DFT results

formula; symmetry; functional; ΔEf [eV/atom]
NiFe2CrO6; R3; r2SCAN meta-GGA; -1.71
GaAl(BO3)2; R32; HSE06 hybrid DFT; -2.52